{"compound": "Sr₂SbI", "space_group": "Fd-3m", "method": "r2SCAN+rVV10", "net magnetic moment μ [Bohr magnetons per atom]": 0.0}
{"compound": "Na₂SrBi₂O₅", "space_group": "P1", "method": "r2SCAN+rVV10", "net magnetic moment μ [Bohr magnetons per atom]": 0.0}
{"compound": "TiTa₄C₅", "space_group": "C2/m", "method": "r2SCAN+rVV10", "net magnetic moment μ [Bohr magnetons per atom]": 0.0}
{"compound": "cubic antiperovskite Sr₃SbN", "method": "DFT (r2SCAN)", "net magnetic moment μ [Bohr magnetons per atom]": 0.0}
{"compound": "MnO(OH)", "space_group": "Cmc21", "method": "r2SCAN+U+rVV10", "net magnetic moment μ [Bohr magnetons per atom]": 0.0}
{"compound": "La₃AgNiO₆", "space_group": "R-3c", "method": "DFT (r2SCAN)", "net magnetic moment μ [Bohr magnetons per atom]": 0.0}
{"compound": "Hf₂VN₃", "space_group": "C2/m", "method": "DFT (r2SCAN)", "net magnetic moment μ [Bohr magnetons per atom]": 0.3}
{"compound": "Ac₂O₂(NO₃)I", "space_group": "P4bm", "method": "r2SCAN+rVV10", "net magnetic moment μ [Bohr magnetons per atom]": 0.0}
{"compound": "TlAgSe", "space_group": "P-62m", "method": "DFT (PBE)", "net magnetic moment μ [Bohr magnetons per atom]": 0.0}
{"compound": "GaPSO₇", "space_group": "R3", "method": "r2SCAN0", "net magnetic moment μ [Bohr magnetons per atom]": 0.0}
{"compound": "YNi₄Pb", "space_group": "F-43m", "method": "DFT (r2SCAN)", "net magnetic moment μ [Bohr magnetons per atom]": 0.0}
{"compound": "Cs₂La₂CoS₅", "space_group": "R3m", "method": "r2SCAN+rVV10", "net magnetic moment μ [Bohr magnetons per atom]": 0.0}